First-principles data

| Formula | Space group | Case | Theory | Remark | Result |
|---|---|---|---|---|---|
| OH-terminated amorphous HfO2 (6.7 OH nm⁻²) | - | reaction O-[C3H9Si]* + HfCp2Me2 → O-Hf(C5H5)2Me* + [C3H9Si]Me (HfCp2Me2 = bis(cyclopentadienyl)dimethylhafnium) at a full inhibitor layer of (dimethylamino)trimethylsilane (bound by SiMe3(NMe2) + H* → SiC3H9* + C2H7N; 2.5 per nm²), less one molecule per cell,, 1.19 nm² periodic slab, gas held at 10 Pa | transition-state theory on r2SCAN+rVV10 | not checked against measurements; a higher saddle may lie on the way; an unconfirmed saddle; one patch of a glass that a learned potential made; with estimated vibrations | log₁₀ of the Arrhenius prefactor for the surface reaction starting from the adsorbed state, in s⁻¹, at 250 °C 11.2; log k (base 10, k in s⁻¹) for the surface reaction from the adsorbed state at 250 °C -20.2 |
| initially clean InP(110) with 8.2 adsorbed HBr molecules per nm² | - | reaction HBr(g) → HBr(surface, split or whole), 1.47 nm² supercell | RPA@PBEsol//r2SCAN+rVV10 | r2SCAN+rVV10 missed its lab check on metals; a rebuilt layer, which a real surface needn't reach | average ΔE of reaction over the coverage range from zero to the present coverage -1.21 eV |
| precursor complex for gas-phase conversion of Si(OCH3)3(CH2CH2CH3) and Si(CH3)(OSiH3)3 into Si(CH3)(OCH3)2(CH2CH2CH3) and Si(OCH3)(OSiH3)3 | - | singlet; second reactant: a molecular model of a methyl; surface modeled: a low-k organosilicate | PW6B95-D3(BJ)//ωB97X-D3(BJ) | not checked against measurements | enthalpy change from the free reactants at 298 K -34.3 kJ mol⁻¹ |
| gas-phase reaction Si(NEt2)4 → SiH(NEt2)3 + EtN=CHMe | - | - | r2SCAN-D4//PBE0-D3(BJ) | not checked against measurements | enthalpy of activation at 298 K (one step) 307.2 kJ mol⁻¹ |
| OH-terminated amorphous SiO2 (4.1 OH nm⁻²) | - | reaction O-[C3H9Si]* + HfI4 → O-HfI3* + [C3H9Si]I at a full inhibitor layer of (dimethylamino)trimethylsilane (bound by SiMe3(NMe2) + H* → SiC3H9* + C2H7N; 2.8 per nm²), less one molecule per cell,, surface cell area 1.45 nm² | r2SCAN+rVV10 | not checked against measurements; an unconfirmed saddle; one patch of a glass that a learned potential made; the slab has a lower form | TS energy relative to separated reactants 1.56 eV; activation barrier from the adsorbed state 2.26 eV |
| calcium- and zirconium-codoped wurtzite GaN, with 16.7% and 16.7% of cation sites occupied, respectively | - | stress-free, single Ga32Ca8Zr8N48 special quasirandom structure, collective polarization reversal through the hexagonal-BN-like intermediate | HSE06 on r2SCAN+rVV10 geometries | - | computed bandgap energy (at the transition state) 2.25 eV |
| reaction Ru(C6H6)(chd)(g) + 12 HCOOH(g) → Ru(s) + 24 CO(g) + 19 H2(g) | - | chd: 1,3-cyclohexadiene | RPBE//rev-vdW-DF2 | this method missed its lab check, putting depositions too far uphill | electronic energy change of the reaction, ΔE 24.28 eV; reaction free energy ΔG(T = 200 °C, p_i = 1 bar for each gas) -0.74 eV; reaction free energy ΔG(T = 300 °C, p_i = 1 bar for each gas) -4.92 eV; reaction free energy ΔG(T = 400 °C, p_i = 1 bar for each gas) -9.12 eV |
| TiN (100), bare | - | reaction RuCp2 → C10H9Ru* + H* (by C-H scission, with the H going to the surface's N; RuCp2 = bis(cyclopentadienyl)ruthenium), 1.16 nm² periodic slab, gas held at 10 Pa | transition-state theory on rev-vdW-DF2//r2SCAN+rVV10 | this method missed its lab check on sticking probabilities; the product can fall back, so it assumes a further step that takes 1 s; with estimated vibrations | log10 of the net turnover frequency in s⁻¹ at 150 °C, neglecting competing reactions -13.5; log10 of the net turnover frequency in s⁻¹ at 250 °C, neglecting competing reactions -13.3; log10 of the net turnover frequency in s⁻¹ at 350 °C, neglecting competing reactions -13.1; log10 of the net turnover frequency in s⁻¹ at 450 °C, neglecting competing reactions -12.9 |
| Si-doped tetragonal Hf0.5Zr0.5O2 (P42/nmc) with 6.25% of the cation sites substituted | - | on a (001) polar-phase template at +1% epitaxial strain, in its own energetically favored orientation, one Hf15Zr15Si2O64 quasirandom configuration | DFT (LDA) | the same calculation in r2SCAN+rVV10 missed its lab check; the tetragonal cell is distorted, and is tetragonal only on average; linear only in small fields | ε_r^S (static, mean) 41.0; static κ normal to the film at fixed strain, in-plane fourfold axis 52.9; smallest principal component of the clamped static dielectric tensor 20.0; intermediate principal static dielectric constant at constant strain 28.5; highest principal static k value at fixed strain 74.5 |
| amorphous InGaZnO4 | - | O atom (bonded to 2 In and 2 Zn; 3.12 Å from the defect) at interstitial H (charge +1; as a hydroxyl; nearest metals Zn at 2.2 Å, In at 2.5 Å, In at 2.6 Å, Ga at 2.6 Å and In at 2.7 Å) | HSE06 on r2SCAN geometries | such values missed their lab check; a learned potential made the glass | ¹⁷O C_Q 2.02 MHz |
| reaction Si(CH3)(N(C(CH3)(NCH(CH3)2))(CH(CH3)2))* → SiN(C(CH3)(NCH(CH3)2))(CH(CH3)2)* + CH3* on Cu(111) | - | - | rev-vdW-DF2 | this method missed its lab check | forward barrier E_a,fwd, referenced to the adsorbed reactant 1.23 eV |
| substitutional N impurity at a lattice site 5.2 Å beneath the (110) surface of Rh | - | N displaced from the lattice site after relaxation | BEEF-vdW on rescaled rev-vdW-DF2 geometries | the same calculation in rev-vdW-DF2 missed its lab check on pure metals | substitution energy of N for Rh (N referenced to gas-phase NH3 minus 3/2 H2, Rh to solid Rh) 3.42 eV |
| B-Ta2O5 | - | Rh-on-Ta substitution | r2SCAN with HSE06 band edges | - | ZPL of the conduction-band-to-defect transition (initial charge state -1) 2.58 eV; reorganization energy for electron capture by the q = -1 defect 0.70 eV; mean energy of the phonons coupled to electron capture by a center of charge -1 85 meV; Huang–Rhys factor (lower bound) for electron capture in the -1 charge state 8.2; classical barrier for nonradiative electron capture in the -1 charge state 1.27 eV; 300 K emission peak width (FWHM) for capture of a CBM electron by the -1 charge state 0.59 eV |
| isolated neutral Ne–Co atom pair | - | lowest electronic state found, head-on collision, vs. center-of-mass energy | scalar-relativistic r2SCAN | not checked against measurements | classical turning point at 300 eV 0.594 Å; classical turning point at 1000 eV 0.4059 Å; classical turning point at 3000 eV 0.2613 Å |
| aqueous cleavage of the Si-O bond of Si(OH)2-O in the ring Si(OH)2O(Si(OH)2O) (a cluster model of strained SiO2) by water | - | 3 additional explicit water molecules, pure water, associative mechanism | PBE0-D3(BJ)/SMD//B3LYP-D4 | this method missed its lab check | ΔG‡(25 °C, largest rise from reactants or any earlier minimum) 19.9 kJ mol⁻¹; log10(k_Eyring/s⁻¹) per bond at 25 °C in pure water 9.3 |
| ferroelectric LiNbO3 | R3c | Al on Nb's site | DD-RSH-CAM | - | (4+/3+) level relative to the valence band maximum 1.91 eV; (4+/3+) level's depth below the conduction band minimum 4.38 eV |
| gaseous In(allyl)3 | - | - | PBE0-D3(BJ) | - | shortest In–C bond distance between the central atom and a ligand 2.192 Å; longest indium-carbon distance from centre to ligand 3.694 Å; IAO net atomic charge on the central indium atom 0.97 e; q(In) of the central atom from Bader analysis 1.21 e |
| MgO | - | C-on-O substitution, charge +4, atom: Mg with 5 O at 1.94 to 2.17 Å and 1 C at 2.14 Å, 2.1 Å from the defect | PBEsol ΔSCF on r2SCAN geometries | such values missed their lab check, which had only other elements; the frozen core may make Mg's shifts 10 to 20% too large | Mg 2p BE shift vs. pristine crystal 1.80 eV |
| twin boundary on the (311) plane of β-Sn | - | - | DFT-r2SCAN | not checked against measurements; r2SCAN puts another bulk phase lower; the work of separation may be too high; the cut leaves faces that lie above the crystal's plain ones; may depend on the cell's size; the boundary is a wide layer | work of separation 0.75 J/m^2 |
| sinoite (Si2N2O) | - | Cu-on-Si substitution, charge +1, spin 2, about C1 symmetry, nucleus: Cu with 1 O at 1.78 Å and 3 N at 1.85 to 1.97 Å, part of the defect and with the most spin | PBEsol on HSE06 geometries | not checked against measurements | copper-63 quadrupolar coupling constant 12.3 MHz |
| GaAs | F-43m | ordered Zn-for-Ga substitution (1 per 8 Ga sites), neutral Ga7ZnAs8 supercell, space group F-43m | RPBE | - | average cell edge a reduced to the host unit cell 5.798 Å |
| HBr on clean RuAl(110) | - | coverage 1.00 per nm², reacted: split into Br (on Al and Ru) and H (on Ru), 1 Br-H bond opened | r2SCAN+rVV10 | this method missed its lab check; other products may be lower | reactive chemisorption energy, gas-phase reference (negative = exothermic) -2.71 eV |
| Ge-site-doped SiGe (F-43m) with 7.3×10²⁰ Tl atoms per cm³ (3.12% of that sublattice) | - | ordered alloy, neutral dopants in a periodic supercell, undoped r2SCAN lattice parameters, without SOC | DFT-r2SCAN | not checked against measurements | energy separation of the L valley from the lowest conduction band minimum in the undoped crystal 0.421 eV; conduction valley shift (E_L − E_c)_doped − (E_L − E_c)_undoped 0.009 eV |
| H-passivated Si(001)-(2×1) with a single Sb atom in the closest equivalent top-layer position that has no bond to the reaction site | - | reaction H* + H* → H2(g) (recombinative desorption) at the two atoms of one dimer (Si-H and Si-H), Sb with no H attached, in-plane cell area 2.36 nm2 | rev-vdW-DF2//r2SCAN+rVV10 | r2SCAN+rVV10 missed its lab check on barriers | forward activation energy 2.51 eV; reverse activation energy from the adsorbed products 0.61 eV |
| a free-standing (101) film of 4 cation layers cut from polar orthorhombic (Pca21) Hf0.5Zr0.5O2 | - | polar axis c, Hf and Zr in alternate planes, 1×2 cell, with 1 × (O²⁻ added on the positive face and O²⁻ taken off on the negative face) per 74 Å² cell | PBEsol on r2SCAN+rVV10 geometries | not checked against measurements | parent-crystal ΔE vs. bulk monoclinic (P21/c) 55.2 meV per cation |
| the gas-phase dissociative ionization e⁻ + GeFBr3 → GeFBr2⁺ + Br + 2 e⁻ | - | - | CCSD(T)//ωB97X-D3(BJ) | not checked against measurements | thermodynamic energy threshold E_thr at 0 K 11.69 eV |
| gas-phase reaction Y(acac)3 → Y(acac)2 + acac | - | acac: acetylacetonato | a collision-limit estimate on ωB97M(2)//PBE0-D3(BJ) | not checked against measurements; the functionals disagree widely | upper bound on log10(k∞/s⁻¹) at 200 °C -39.2; upper bound on log10(k∞/s⁻¹) at 300 °C -28.7; upper bound on log10(k∞/s⁻¹) at 400 °C -21.3 |
| Hf vacancy (V_Hf) in an unsupported 1T-HfS2 monolayer | - | - | rev-vdW-DF2 | one charge is never the lowest in HSE06 (negative U); such values missed their lab check | (+/0) level relative to the valence band maximum -0.27 eV; (+/0) level's depth below the conduction band minimum 1.49 eV; (+1/0) transition level referenced to vacuum -6.79 eV; (0/-) level relative to the valence band maximum 1.14 eV; (0/-) level's depth below the conduction band minimum 0.08 eV; (0/-1) transition level referenced to vacuum -5.38 eV |
| first transition state in the aqueous cleavage of the Ge-Si bond of Ge(OSiH3)(SiH3)2-SiH3 (a cluster model of SiGe under its native oxide) by HF2⁻ | - | 3 further explicit waters, etchant at 1 mol/L, associative path; at this point: Ge-F forms and 2 H transfers | B3LYP-D4/C-PCM | - | Ge(central)–Si(leaving) bond length 2.389 Å; absolute value of the imaginary frequency 186 cm-1; length of the forming Ge–F bond 2.582 Å; angle between the incoming and leaving groups at the reaction center 75 degrees |
| H transfer from CH3OH* to hfac* to form Hhfac* and CH3O* on the Ir(111) surface | - | Hhfac: hexafluoroacetylacetone (enol), hfac: hexafluoroacetylacetonate | rev-vdW-DF2 | not checked against measurements | ΔE_r (each adsorbed species calculated separately) 0.13 eV |
| AlN(10-10) surface terminated by one OH per top-layer Al and one H per top-layer N | - | reaction O-H* + MoO2Cl2 → O-MoO2Cl* + HCl (first ligand exchange), 0.93 nm² supercell | transition-state theory on r2SCAN+rVV10 | this method missed its lab check on barriers; the products lie above the transition state | log10 of the rate constant in s⁻¹ from the adsorbed state at 100 °C 2.1; log10 of the rate constant in s⁻¹ from the adsorbed state at 200 °C 4.5; log10 of the rate constant in s⁻¹ from the adsorbed state at 300 °C 6.0; log10 of the rate constant in s⁻¹ from the adsorbed state at 400 °C 7.1 |
| graphite(0001) | - | one impact of a neutral 14 eV Ar atom, incident at 60° from the normal, on a line that passes 1.38 Å from C at the top and 1.31 Å from C at the top, slab at 0 K, at the moment of the greatest force on the projectile | r2SCAN+rVV10 on r2SCAN geometries | not checked against measurements; one trajectory, not a mean | potential energy U, with U = 0 for the slab at rest and the projectile infinitely far away 2.52 eV |